DFT results

DFT-r2SCAN gives monoclinic Tl2InPu3O12 (C2, no. 5) a magnetization of 0.11 T. r2SCAN with HSE06 band edges predicts that interstitial O in H-type La2Si2O7 (P-1) (in the growth that favours it most) has an energy of formation for net charge +2 with the electron chemical potential at the VBM of 0.39 eV and an energy of formation for net charge +1 with the electron chemical potential at the VBM of 0.88 eV. r2SCAN with HSE06 band edges gives interstitial Al in CuPt-ordered GaAlAs2 (R3m) (in the growth that favours it most) a ΔH_f (E_F = E_VBM + E_g/2) of 2.53 eV. DFT-r2SCAN gives Co4Al3Si (P4/mmm) a CIELAB chroma of 4.